Ni3Cu3Sn2 (space group Pmm2), shear strain of +1.5% between the [010] and [001] directions; DFT-PBE; DOS near EF (about ±0.2 eV): 0.541 states/eV per atom; strain energy: 0.372 meV atom⁻¹; shear stress τ: 0.582 GPa
Sc2ZnPb (space group P4/mmm), +4.5% uniaxial strain along [100], other dimensions held; TPSS; DOS near EF (about ±0.2 eV): 0.706 states/eV per atom; Fermi velocity averaged over the Fermi surface: 3.145 10⁵ m/s
molybdenum mononitride (space group P63/mmc), (10-10) plane strained biaxially by -0.8%; DFT-PBE; DOS near EF (about ±0.2 eV): 0.391 states/eV per atom; strain energy: 3.022 meV atom⁻¹; mean in-plane normal stress in the tension-positive convention: -6.125 GPa
HfTiSi (space group F-43m); DFT-PBEsol; DOS near EF (about ±0.2 eV): 2.356 states/eV per atom; Fermi velocity averaged over the Fermi surface: 1.680 10⁵ m/s
MoSiC2 (space group P3m1), (10-10) biaxial strain, ε∥ = +3%, ε⊥ = 0; WC (remark: doubtful: the average over energy may be far from the value at the Fermi level itself, and can even change the other way); DOS near EF (about ±0.2 eV): 0.329 states/eV per atom
ZrTiGe2 (space group R-3m), +1.6% [0001] uniaxial strain, lateral dimensions fixed; DFT-PBE; DOS near EF (about ±0.2 eV): 0.288 states/eV per atom; strain energy: 1.681 meV atom⁻¹; uniaxial stress (+ tensile, − compressive): 1.922 GPa
Ag3Cu3Sn2 (space group Pm), (001) plane strained biaxially by -3%; LDA (VWN); DOS near EF (about ±0.2 eV): 0.255 states/eV per atom
AuIn (space group R-3m); revPBE; DOS near EF (about ±0.2 eV): 0.358 states/eV per atom; Fermi velocity averaged over the Fermi surface: 12.71 10⁵ m/s
CaZn2Sb2 (space group P-3m1), +3% biaxial strain in the (0001) plane; DFT (LDA); DOS near EF (about ±0.2 eV): 0.101 states/eV per atom; mean in-plane normal stress in the tension-positive convention: 3.090 GPa
Ni6In2BiSb (space group Pmm2); rSCAN; DOS near EF (about ±0.2 eV): 0.551 states/eV per atom
SrPd2BiP (space group I4mm); DFT-PBEsol; DOS near EF (about ±0.2 eV): 0.427 states/eV per atom
SnNbMoSe6 (space group P3m1); DFT-r2SCAN; DOS near EF (about ±0.2 eV): 0.393 states/eV per atom